crystal	symmetry	method	formation energy [eV/atom]
V₂NiSi₆	#71	GGA-PBEsol	-0.30